Computed values

trigonal VHfTaC3 (P3m1, trigonal), Ta_{V}^0 (site 2 of 2), supercell size: 48 atoms, reference: pure elements / MACE-MPA-0 (machine-learned potential) / E_f -0.90 eV
tetragonal Ag5Al3 (P-4m2, tetragonal), V_{Ag}^0 (site 3 of 4), 32-site supercell / DFT (r2SCAN) / mean outward NN displacement Δr around the defect -0.060 Å / maximum change in position of a host atom 0.131 Å
hexagonal La6InPbGe (P-6, hexagonal) / vdW-DF-C09 (remark: doubtful: it includes the strain energy of another functional's geometry) / E_form -0.47 eV/atom
tetragonal Rb2RuCl4Br2 (I4/mmm, tetragonal) / DFT (r2SCAN) / V/N 29.0 Å³/atom
trigonal RuNi (P3m1, trigonal), Cu_{Ni} (site 3 of 4), Cu doping level: 25% / DFT (r2SCAN) / lattice constant a 2.640 Å / unit-cell edge length c 16.36 Å / average nearest-neighbor distance at the 12-coordinate dopant site 2.609 Å / volumetric strain based on volume per atom 1.230 %
tetragonal LaRuGe3 (I4mm, tetragonal), V_{Ge}^0 (5-fold site), 25-site supercell / DFT-PBEsol / DOS within ~0.4 eV of EF 0.495 states/eV per atom
(100) monoclinic CuIrS2 surface (P2/m, monoclinic), 11.8-Å-thick slab / hybrid DFT (HSE06) / specific surface energy 0.79 J/m²
(110) cubic MgAgCuIn surface (F-43m, cubic), 6.9-Å-thick slab / DFT (r2SCAN) (remark: doubtful: the cells may differ in a second way, such as a distortion that only some of them made, so their differences needn't come from the stated change) / WF 4.31 eV